Simulation summary

Compound; Space group; System; Method; Remark; Substitutional energy [eV]
InGaSeTe; R3m; Sb substituting for Se, under -2.4% of biaxial strain in the (0001) plane (on the ordered crystal's own axes), 1 in 7; PBE+D3(BJ); doubtful; 1.7